First-principles data

| Formula | Symmetry | System | Theory | Remark | Result |
|---|---|---|---|---|---|
| CS14 | R-3m | (0001) biaxial strain, ε = -1.5% | rVV10 | - | mh* (harmonic average over directions) 3.303 m_0; strain energy Es 0.935 meV per atom; average in-plane stress (tensile positive) -0.409 GPa |
| CFN | Pmmn | at 1.5 GPa | rVV10 | - | mh* (harmonic average over directions) 1.625 m_0 |
| Ga3AlPAs3 | Pmm2 | - | PBEsol | - | mh* (harmonic average over directions) 0.152 m_0 |
| C32H22O2 | P21/c | at 2 GPa | r²SCAN+D3(BJ) | - | mh* (harmonic average over directions) 0.616 m_0 |
| CaCdOS | P63mc | +1% uniaxial deformation along [0001] | LDA | - | mh* (harmonic average over directions) 0.488 m_0 |
| GeSe2 | I-42d | (001)-plane biaxial strain: +2.4%, cell clamped out of plane | TASK | - | mh* (harmonic average over directions) 0.709 m_0 |
| CS2 | P42/mnm | - | rev-vdW-DF2 | doubtful | mh* (harmonic average over directions) 1.135 m_0 |
| ScOF | Pmmn | - | HSE06+D3 | doubtful | mh* (harmonic average over directions) 1.228 m_0 |
| AsSeF | P63mc | - | PBEsol | - | mh* (harmonic average over directions) 1.042 m_0; Hill shear modulus 15.94 GPa; Hill Young's modulus EH 40.13 GPa; elastic stiffness coefficient c11 110.8 GPa; elastic stiffness coefficient c12 29.56 GPa |
| C3H4I2O2 | P21/c | - | rVV10 | - | mh* (harmonic average over directions) 1.946 m_0 |
| Al2Ga4SbPAs4 | Cm | - | r²SCAN+rVV10 | - | mh* (harmonic average over directions) 0.186 m_0 |
| SrAl2S4 | I422 | - | LDA | - | mh* (harmonic average over directions) 1.342 m_0; Hill shear modulus 29.06 GPa; Hill Young's modulus EH 72.28 GPa; elastic stiffness coefficient c11 75.29 GPa; elastic stiffness coefficient c12 25.80 GPa |
| CdPb5S2Se4 | P1 | - | PBEsol | doubtful | mh* (harmonic average over directions) 0.204 m_0 |
| C6N6O3 | P21 | 2 GPa | HISS | doubtful | mh* (harmonic average over directions) 3.209 m_0 |
| SnGe4SSe4 | R3m | - | r²SCAN+rVV10 | doubtful | mh* (harmonic average over directions) 0.175 m_0 |
| C7H8S | P21 | (010) biaxial strain, ε = +1.2% | r²SCAN+D3(BJ) | - | mh* (harmonic average over directions) 5.259 m_0; strain energy Es 0.079 meV per atom; average in-plane stress (tensile positive) 0.053 GPa |
| thortveitite-type In2Si2O7 | - | 3 GPa | mBJ | doubtful | mh* (harmonic average over directions) 2.901 m_0 |
| Li2HfBr6 | P-31m | - | LDA | - | mh* (harmonic average over directions) 0.893 m_0 |
| ordered GaTe0.25Se0.75 | P63mc | - | LDA | - | mh* (harmonic average over directions) 0.121 m_0 |
| In2AlSb3 | Imm2 | - | LDA | - | mh* (harmonic average over directions) 0.057 m_0 |
| TlMnBr3 | Pm-3m | cell parameters taken from TlMnCl3 | EV93 | - | mh* (harmonic average over directions) 0.718 m_0; maximum spin magnetic moment on a single atom 4.194 μB |
| N | C2/m | 2 GPa | r²SCAN+D3(BJ) | doubtful | mh* (harmonic average over directions) 3.646 m_0 |
| TaNb3N4 | Cm | - | r2SCAN | - | mh* (harmonic average over directions) 0.187 m_0 |
| high-temperature La2WO6 | - | (001) biaxial strain, ε = -2.25% | HISS | doubtful | mh* (harmonic average over directions) 2.263 m_0 |